transition-state theory on optB88-vdW//r²SCAN+rVV10 predicts that the reaction Si2Cl6 → Si2Cl3* + Cl* + Cl* + Cl* (in which further bonds part too) on bare W(110) slab (surface cell area 1.13 nm², p = 10 Pa) (remark: r2SCAN+rVV10 missed its lab check on sticking probabilities; a lower, reacted state exists; other bonds change too) has a log10 of the net rate per site in s⁻¹, ignoring competing reactions (150 °C) of 4.1, a log10 of the net rate per site in s⁻¹, ignoring competing reactions (250 °C) of 3.7, a log10 of the net rate per site in s⁻¹, ignoring competing reactions (350 °C) of 3.1 and a log10 of the net rate per site in s⁻¹, ignoring competing reactions (450 °C) of 2.7. transition-state theory on optB88-vdW//r²SCAN+rVV10 predicts that the reaction Hf(NMe2)4 → C8H23HfN4* + H* (by C-H scission; Hf(NMe2)4 = tetrakis(dimethylamido)hafnium) at a full inhibitor layer of methanesulfonic acid (bound by MeSO3H → CH3SO3* + ½ H2; 5.4 per nm²) on bare Cu(111) (1.48 nm² cell, gas at 10 Pa) (remark: not checked against measurements; an inhibitor lifts off the surface, over an unknown barrier; an unconfirmed saddle; includes a rearrangement of the surface; the inhibitors move aside, over an unknown barrier; the reference layer relaxed to a lower form; with estimated vibrations) has a log10 of the net rate per site in s⁻¹, ignoring competing reactions (150 °C) of -7.0, a log10 of the net rate per site in s⁻¹, ignoring competing reactions (250 °C) of -6.7 and a log10 of the net rate per site in s⁻¹, ignoring competing reactions (350 °C) of -6.4.